DFT results

amorphous InGaZnO4 (cooled at 3 K/ps), O atom (bonded to 1 In and 2 Ga; to 2 In and 1 Ga without the defect; 1.85 Å from the defect) at an O vacancy holding one H (charge +1; as H on metal; the missing O was bonded to 1 In and 2 Ga; nearest metals Ga at 1.5 Å, Ga at 2.0 Å, In at 2.5 Å, In at 3.2 Å and Ga at 3.6 Å) by HSE06 on r2SCAN geometries (remark: such values missed their lab check; a learned potential made the glass; includes a lasting rearrangement of the glass) → quadrupole coupling C_Q of ¹⁷O 6.08 MHz